First-principles data

Crystal  Symmetry  Case  Theory  Remark  Result
the gas-phase dissociation AlH2(NMe3) → AlH(NMe3) + H  -  -  B2GP-PLYP-D3(BJ)//ωB97X-D3(BJ)  not checked against measurements  bond dissociation energy at 0 K 2.51 eV
reaction Ti(N(CH3)2)2Cl2* → Ti(N(CH3)2)2Cl* + Cl* on N/Ti-terminated TiN(100)  -  -  RPBE//rev-vdW-DF2  this method puts whole depositions too far uphill  reaction energy with each species adsorbed separately 0.57 eV
amorphous HfO2 with 6.7 OH per nm²  -  MoO2Cl2 adsorbed on a full inhibitor layer of butylphosphonic acid (bound by BuPO3H2 + OH* → PC4H10O3* + H2O; 3.3 per nm²), less one molecule per cell,, 1.19 nm² cell  optB88-vdW//r2SCAN+rVV10  not checked against measurements; one patch of a glass that a learned potential made  adsorption energy of the intact molecule, negative when bound -1.07 eV
phosphosilicate glass (PSG) with P:Si = 1:8 (Si32P4O74 model)  -  reaction Si-O + HF → Si-F + H-O of one molecule with one Si-O bond, single reaction site picked for a low TS: breaking bond 1.6 Å, first shell of attacked Si 4 O, first shell of leaving O 2 Si, angle at leaving atom 147°  r2SCAN on r2SCAN+rVV10 geometries  the same calculation in r2SCAN+rVV10 missed its lab check on reaction energies; the glass is a bond-switching model; the molecule splits at another bond first  product-state energy with the free molecule plus empty glass as the zero of energy (negative = more stable) 0.11 eV
nitrogen incorporated in place of oxygen in an amorphous oxide of In, Ga and Zn in the atomic ratio 10:1:1  -  first shell of the O site before the defect is introduced: Zn at 2.03 Å, In at 2.13, 2.16 and 2.37 Å  HISS  a learned potential made the glass; not checked against measurements, and a related check on crystals missed; one site in one model  energy change on filling the oxygen vacancy from ½N2 (charge 0 before and -1 after, Fermi level at the conduction band edge, negative if favourable) 0.37 eV; energy change on filling the oxygen vacancy from ½N2 (charge +2 before and -1 after, Fermi level at the conduction band edge, negative if favourable) 0.38 eV
gaseous Si2Br6  -  name: hexabromodisilane  ωB97M-V//ωB97X-D3(BJ)  not checked against measurements; an electronic state is unsure  vertical electron affinity EA_v 0.07 eV
fluorine incorporated in place of oxygen in an amorphous oxide of In, Ga and Zn in the atomic ratio 2:1:2  -  O site originally coordinated by Zn (1.97 Å) and two In (2.04 and 2.09 Å)  DD-PBE0  a learned potential made the glass; not checked against measurements; one site in one model  energy change on filling the oxygen vacancy from ½F2 (charge 0 before and +1 after, Fermi level at the conduction band edge, negative if favourable) -4.47 eV; energy change on filling the oxygen vacancy from ½F2 (charge +2 before and +1 after, Fermi level at the conduction band edge, negative if favourable) -5.49 eV
gaseous BCl2(NMe2)  -  name: dichloro(dimethylamino)borane  B2GP-PLYP-D3(BJ)//ωB97X-D3(BJ)  not checked against measurements; the ion is at best metastable; a dipole-bound anion wouldn't show in this basis  adiabatic electron affinity -0.67 eV
organosilicate glass (SiCOH) with one methyl group to three Si (modelled as Si30C10O55H30)  -  one Xe atom, at one cell's bottleneck, centred 0.87 Å from the nearest atom of the undisturbed glass, closest contact Xe to H 2.77 Å, at the transition state  r2SCAN+rVV10  the glass is a bond-switching model  xenon partial charge from Bader analysis 0.04 e; displacement of the most displaced atom of the amorphous host 2.24 Å; strain energy E_strain of the host glass 0.84 eV
Au1 Cu3  Pm-3m, #221  coherent twin interface on the (111) plane  r2SCAN meta-GGA  not checked against measurements  fault energy per unit area 30.1 mJ/m²
reaction Si(CH3)(OC(CH3)(CHC(CH3)(O)))* → acac* + SiCH3* on Mo(110)  -  acac: acetylacetonate  harmonic transition-state theory on RPBE//rev-vdW-DF2  -  lg(k_fwd/s⁻¹) at 200 °C 12.8; lg(k_fwd/s⁻¹) at 300 °C 12.8; lg(k_fwd/s⁻¹) at 400 °C 12.8; log10 kb (s⁻¹ per site, unit coverages) at 300 °C 3.7
N_O in a-InGaZnO4 (cooling rate 270 K/ps)  -  parent site O, CN = 3: Ga 1.82 Å, In 2.14 Å, In 2.32 Å, Fermi level: CBM, references: ½N2, ½O2  HSE06 (relaxed in HSE06)  a learned potential made the glass; not checked against measurements, and a related check on crystals missed; one site in one model  energy required to form the defect in charge state +1 4.80 eV; energy required to form the defect in charge state 0 4.54 eV; energy required to form the defect in charge state -1 3.54 eV
C2H5* → CH3* + CH2* on Al-terminated Al3Ta(110)  -  -  r2SCAN+rVV10//rev-vdW-DF2  the same calculation in rev-vdW-DF2 missed its lab check  energy barrier for the surface reaction from the adsorbed initial state 2.07 eV
Cl2 Cu4 La5 O4 P4  I4/mmm, #139  r²SCAN geometry  HSE06 + Boltzmann transport with a constant mean free path  the same calculation in r2SCAN missed its lab check; a component's sign depends on the scattering that is assumed; may not be converged; so anisotropic that a polycrystal's value can lie far from the mean; numerically unsure, as it hardly conducts in one direction  ordinary RH at 295 K (H ∥ a, low-field limit, negative if electron-like) 149 ×10⁻¹⁰ m³/C; low-field ordinary Hall coefficient RH at 295 K for B ∥ c 6.80 ×10⁻¹⁰ m³/C; low-field ordinary Hall constant at 295 K, averaged over field directions (positive if hole-like) 102 ×10⁻¹⁰ m³/C
aqueous-phase [Ni(C2H4NO2)(H2O)4]+  -  octahedral, triplet, ligand bound by 1 O on N and 1 carbonyl O, protonated at amide N; ligand, in any protonation state: acetohydroxamate  ωB97M-V/SMD//B3LYP-D4 with no outer waters  a structure keeps a stray imaginary mode  Wiberg bond order from Ni to the ligand's O on N 0.23; Wiberg bond order from Ni to the ligand's carbonyl O 0.20; Ni–OH₂ bond order (Wiberg) 0.15
reaction HfF3(NH3)(g) → HfF3(g) + NH3(g)  -  -  PBE0-D3(BJ)//ωB97X-D3(BJ)  not checked against measurements  bond dissociation energy at 0 K 0.89 eV
reaction H2O* + O* → 2 OH* on Mo/N-terminated β-Mo2N(001)  -  -  harmonic transition-state theory on r2SCAN+rVV10//rev-vdW-DF2  the same calculation in rev-vdW-DF2 missed its lab check on barriers; a lower minimum than the products' lies just after the saddle; no saddle, as the path falls straight to the products  log10 kb (s⁻¹ per site, unit coverages) at 300 °C 10.8
clean (110) surface of tungsten  -  reaction WOCl4 → WOCl3* + Cl* at a full inhibitor layer of butanethiol (bound by BuSH → C4H9* + S* + ½ H2; 2.7 per nm²), lateral cell area: 1.48 nm²  optB88-vdW//r2SCAN+rVV10  not checked against measurements; an unconfirmed saddle; the adsorbed precursor is ionized, so this holds only at about one per cell; the inhibitors move aside, over an unknown barrier; the top may be a constrained point on the way into the layer  activation barrier from the adsorbed state 0.59 eV
amorphous hydrogenated silicon carbide (a-SiC:H) containing 42 at.% hydrogen (Si40C44H60 model)  -  reaction Si-CH3 + HCl → Si-Cl + CH4 of one molecule with one Si-CH3 bond, at one 1.89 Å bond picked for a low product, with the attacked Si bonded to 4 C, and the leaving C to 3 H and 1 Si at angles of 104°, 109° and 122° to the bond  PBE0-D3(BJ) on r2SCAN+rVV10 geometries  the same calculation in r2SCAN+rVV10 missed its lab check on reaction energies; the glass is a bond-switching model  reaction energy (relative to the gas-phase molecule and pristine glass, by-product in the gas phase, negative if exothermic) -1.32 eV
diamond cubic Si  Fd-3m  Ir on Si's site, charge 0, spin 1/2, about C3v symmetry, nucleus: Si with 1 Ir at 2.34 Å and 3 Si at 2.35 Å, 2.34 Å from the atom with the most spin  PBEsol on HSE06 geometries  -  atomic spin population (Voronoi partitioning) 0.139 electrons
dissociation of RhOBr into RhO and Br in the gas phase  -  -  ωB97M-V//ωB97X-D3(BJ)  not checked against measurements  bond dissociation energy at 0 K 2.64 eV
bare Cu(111) versus amorphous SiO2 with 4.1 OH per nm²  -  initial uptake of (cyclopentadienyl)tris(dimethylamido)hafnium after the inhibitor butyl(dimethylamino)dimethylsilane (100 Pa; a full layer wherever it stays), precursor at 10 Pa  transition-state theory on rev-vdW-DF2//r2SCAN+rVV10 (no better than guessing on published processes)  this method missed its lab check on sticking probabilities; first steps on ideal surfaces, not a film's selectivity; one patch of a glass that a learned potential made; the slab has a lower form; this approach missed its lab check on selectivity; uptake on Cu(111) is rough; uptake on SiO2 is rough  log10(R_Cu(111)/R_SiO2) for uptake at 150 °C 12.5; log10(R_Cu(111)/R_SiO2) for uptake at 250 °C 10.4; log10(R_Cu(111)/R_SiO2) for uptake at 350 °C 8.9
the reaction NO* → N* + O* on Si-terminated CoSi2(111)  -  -  optB88-vdW//rev-vdW-DF2  not checked against measurements; the surface itself rearranges  reaction energy with each species adsorbed separately -1.45 eV
HfO2:Sn (Pca2₁, Sn on 3.12% of cation sites)  -  fully relaxed, one Hf31SnO64 SQS, uniform switching through the tetragonal P4_2/nmc structure  r2SCAN meta-GGA  not checked against measurements  ferroelectric switching energy barrier 82.5 meV per formula unit; energy of the polarization-reversed state with respect to the starting state, for a fixed dopant arrangement 0.0 meV per formula unit; half the switched polarization along c 51.2 μC cm⁻²